{"formula": "CsKCd2P2", "sg": "P-3m1", "case": "(11-20)-oriented surface, 8.8 Å thick film", "xc": "PBEsol+D3(BJ)", "remark": "doubtful: it includes the strain energy of another functional's geometry", "γ_surf [J/m2]": 0.65}
{"formula": "LaIrAl3", "sg": "I4mm", "case": "(100)-oriented surface, 4.3 Å thick film", "xc": "PBEsol", "E_vac − EF [eV]": 3.11}
{"formula": "CdI2-type NiO2", "case": "selenium on the oxygen site, sublattice concentration 1/18", "xc": "rVV10", "substitution energy [eV]": 1.37}
{"formula": "CuSiO3", "sg": "Pmma", "case": "Ti substituting for Si, 12.5% Ti", "xc": "HSE06+D3", "remark": "not the ground state", "lattice parameter a [Å]": 8.746, "lattice parameter b [Å]": 2.864, "c-axis length [Å]": 4.712, "average distance from the dopant site to its 4 nearest neighbors [Å]": 1.809, "atomic volume change ΔΩ/Ω0 [%]": 0.768}
{"formula": "Ga3NPSb", "sg": "P3m1", "xc": "PET-MAD-S 1.6 (machine-learned potential)", "C44 [GPa]": 34.56, "ν (Hill average)": 0.332, "polycrystalline longitudinal elastic wave velocity vl [km s⁻¹]": 4.650, "S-wave velocity of the polycrystalline material [km s⁻¹]": 2.332, "Debye temperature from elastic wave velocities [K]": 288.2}
{"formula": "Nd2BiSb3O8I2", "sg": "I4mm", "xc": "PBEsol", "density [g/cm³]": 7.334, "mean NN distance [Å]": 2.357, "lattice parameter a [Å]": 5.477, "c-axis length [Å]": 18.79, "average distance d_avg from Bi to the 4 nearest atoms [Å]": 2.295, "average distance d_avg from Sb to the 4 nearest atoms [Å]": 2.163}
{"formula": "HfPt5Al", "sg": "P4/mmm", "case": "neutral Hf-on-Al antisite, 28-atom cell", "xc": "PBEsol", "electronic density of states near the Fermi level (within about 0.4 eV) [states/eV per atom]": 0.297}
{"formula": "SrRh4P3", "sg": "P4/mmm", "case": "neutral rhodium vacancy, 32 atoms per supercell, pure elements as reference", "xc": "HSE06", "remark": "doubtful: it includes the strain energy of another functional's geometry", "formation enthalpy [eV]": 2.69}